compound	symmetry	system	theory	remark	surface energy γ [J/m²]
SnInSb(11-20) surface	R3m, no. 160	t<sub>film</sub> = 8.5 Å	DFT (PBEsol)	-	0.4
Zr<sub>2</sub>NaAsTe<sub>2</sub>(11-20) surface	R-3m, no. 166	t<sub>film</sub> = 7.9 Å	rMS-RPBEl	doubtful: it includes the strain energy of another functional's geometry	0.6
CuCo<sub>2</sub>Sc<sub>4</sub>(10-11) surface	R-3m, no. 166	t<sub>film</sub> = 11.2 Å	r2SCAN+rVV10	-	1.9
TiTaMo2	Cmcm	(001) surface, 9.0 Å film	HSE12	doubtful: it includes the strain energy of another functional's geometry	2.5
Pt<sub>2</sub>V<sub>3</sub>Nb<sub>3</sub>(10-10) surface	R32, no. 155	t<sub>film</sub> = 8.1 Å	DFT (PBEsol)	-	2.8
ordered Sc<sub>0.2</sub>In<sub>0.6</sub>Ga<sub>0.2</sub>N(11-20) surface	R3m, no. 160	t<sub>film</sub> = 5.2 Å	HISS	doubtful: it includes the strain energy of another functional's geometry	1.7
Fe4Co3Pd	I41/amd	(110) surface, 10.2 Å film	EAM (force field)	-	1.7
GaZn<sub>2</sub>NO<sub>2</sub>(100) surface	Cmc2<sub>1</sub>, no. 36	t<sub>film</sub> = 9.6 Å	HISS	doubtful: it includes the strain energy of another functional's geometry	0.9